Calculated properties

Ca2Ge3O8 (#12) / r2SCAN+U / shear modulus: 64 GPa / Young's modulus: 168 GPa
Mn3AsH (#123) / r2SCAN meta-GGA / net moment: 0.59 μB per atom
α-Zr / r2SCAN meta-GGA / spread of the superconducting gap over the Fermi surface in r2SCAN: 35 % / coherence length without defects in r2SCAN: 298 nm / London penetration depth without defects in r2SCAN: 60 nm / product of λ and the phonons' mean square energy: 113.7 meV² / logarithmic mean energy of the phonons that couple in r2SCAN: 12.5 meV
ordered MgSiAs1.5P0.5 (#5) / r2SCAN meta-GGA / lattice thermal conductivity along a at 300 K by the Boltzmann equation in r2SCAN: 18.12 W/(m K) / lattice thermal conductivity along b at 300 K by the Boltzmann equation in r2SCAN: 17.09 W/(m K) / lattice thermal conductivity along c at 300 K by the Boltzmann equation in r2SCAN: 17.75 W/(m K) / free path beyond which half of the heat is carried at 300 K by the Boltzmann equation in r2SCAN: 220.4 nm / mean lattice thermal conductivity with one isotope of each element at 300 K by the Boltzmann equation in r2SCAN: 17.92 W/(m K) / share of the heat-carrying phonons' scattering that is by four-phonon collisions at 300 K by the Boltzmann equation in r2SCAN: 7.4 %
GaInO3 II / HSE06 hybrid DFT / energy of formation: -1.79 eV per atom
Be2PtTa2 (#127), (211) facet / r2SCAN meta-GGA / surface energy: 2.95 J/m²
BeSnSb2 (I-42d), (110) surface / r2SCAN+rVV10 / surface energy: 0.81 J/m²
ordered Cd0.5Zn0.5Se0.5S0.5 (#160) / AMSET without the carriers' screening of phonons (r2SCAN's bands fitted to HSE06's, with spin-orbit coupling) / share of polar phonons in the pure crystal's scattering of holes at 600 K: 94 % / ratio of the best axis's peak power factor with holes at 600 K by AMSET to the worst axis's at that doping: 12.7 / peak power factor with holes at 600 K by AMSET along the best axis: 7.6 μW/(cm K²) / conductivity with 10¹⁹ holes per cm³ at 600 K by AMSET: 18 S/cm / mobility with 10¹⁹ holes per cm³ at 600 K by AMSET: 11 cm²/(V s)
Ba4ZrO6 (R-3c), temperature: 900, bands: hse06, doping: 19 / Boltzmann transport with scattering in proportion to the density of states (r2SCAN's bands fitted to HSE06's, with spin-orbit coupling) / Seebeck coefficient with 10¹⁹ electrons per cm³ at 900 K, with scattering in proportion to the density of states: -629 μV/K / Seebeck coefficient with 10¹⁹ holes per cm³ at 900 K, with scattering in proportion to the density of states: 461 μV/K
AlSc2B2 (#187) / r2SCAN meta-GGA / energy of formation: -0.63 eV per atom
In2Te2S (#9), wavelength: 405, thickness: 500, diameter: 20, bias: 1.2, gap: HSE06, bands: semilocal / AMSET (on r2SCAN's bands) / mobility of electrons in the photodiode: 151.6 cm²/(V s) / mobility of holes in the photodiode: 25.1 cm²/(V s)
Li5SbO5 (C2/m) / r2SCAN meta-GGA / shear modulus: 72 GPa / Young's modulus: 175 GPa
D03 W3Ta / r2SCAN meta-GGA / root-mean-square Fermi velocity: 8.44 10⁵ m/s / plasma frequency along a: 6.94 eV / plasma frequency along b: 6.94 eV / plasma frequency along c: 6.94 eV
FeNiAl5 (Cmcm), (100) surface, no spin / r2SCAN meta-GGA / work function: 4.39 eV
alpha-MoHg2O4 / r2SCAN+D4 / lattice thermal conductivity in r2SCAN with dispersion forces at 300 K in the best direction: 3.7 W/(m K)
AlGa3Mg3 (#44), (112) facet / r2SCAN meta-GGA / surface energy: 0.66 J/m²
Ni21Ge2B6 (#225), (111) facet / r2SCAN meta-GGA / surface energy: 2.15 J/m²
Sc2Sr2Ge2O (#139) / HSE06 hybrid DFT / energy of formation: -1.51 eV per atom
GaBe2CuSe4 (#82) / r2SCAN meta-GGA / volume: 19.3 Å³ per atom
AuNaF4 (#140) / PBE0 / static permittivity: 5.4
PaC (#225) / r2SCAN meta-GGA / energy of formation: -0.58 eV per atom
Ca3CdTe4 (P-43m), (110) surface / r2SCAN meta-GGA / surface energy: 0.35 J/m²
NbTlS2 (#187) / r2SCAN meta-GGA / ratio of the second-greatest to the greatest of the three principal plasma energies: 1 / share of sunlight that a flat surface absorbs: 61 % / transmittance of daylight through a film 200 nm thick: 0.00 % / plasmonic quality −ε1/ε2 at 555 nm: 0.00 / reflectance at 555 nm: 36 % / contrast of the reflectance between polarisations at 555 nm: 13 points
ordered Sc2Se0.5S2.5 (#8) / r2SCAN meta-GGA / density: 3.20 g/cm³ / energy above competing phases: 4 meV/atom / cohesive energy: 5.48 eV/atom